DFT results

When ordered ZrGe₀.₅Si₀.₅S (space group P4̄m2, No. 115) ((001) in-plane biaxial strain of +1.6%) is calculated with DFT-PBEsol, the ΔE vs. the undeformed cell is 7.763 meV per atom and the mean in-plane stress (negative in compression) is 4.506 GPa.